[DFT-PBEsol] orthorhombic LaTaO₄ in Cmc2₁, (100) in-plane biaxial strain of -1.5%: calculated band gap = 3.19 eV
[WC] rhombohedral InAu₂Sb in R-3m: calculated band gap = 0.00 eV
[HSE06+D3(BJ)] vulcanite CuTe in Pmmn, +1.5% biaxial strain in the (001) plane: calculated band gap = 0.00 eV
[B1WC] trigonal CdZrSeO₆ in P312: calculated band gap = 2.85 eV
[HSE12] Ba2SnO4 in Pbam: calculated band gap = 4.08 eV
[HSE12] TiNb4 in R-3m: calculated band gap = 0.00 eV
[DFT-r2SCAN] 4H-Ge, -2.4% [11-20] uniaxial strain, lateral dimensions fixed: calculated band gap = 0.26 eV
[PBE0] trigonal CsGeO₆I in P312: calculated band gap = 5.43 eV
[HISS] monoclinic SnSi₄Ge₂C in Cm, (001) in-plane biaxial strain of -4.5%: calculated band gap = 0.00 eV
[DFT-HSE06] orthorhombic Zr₃CuAu₅Al₃ in Imm2: calculated band gap = 0.00 eV
[DFT-HSE06] orthorhombic ordered Cd₀.₅Hg₀.₅Te in Pmm2: calculated band gap = 0.65 eV
[DFT-HSE06] monoclinic AgBSe₂ in Cc, pressurized to 4 GPa: calculated band gap = 1.94 eV
[DFT-r2SCAN] tetragonal MgO in I4/m: calculated band gap = 3.89 eV [measured: MgO (Fm-3m): band gap 7.83 eV]
[DFT-HSE06] triclinic ordered WS₀.₅Se₁.₅ in P-1: calculated band gap = 0.00 eV
[DFT-HSE06] RePt3 in I4/mmm: calculated band gap = 0.00 eV
[DFT-HSE06] rhombohedral GaAlNP in R3m, pressurized to 2 GPa: calculated band gap = 0.00 eV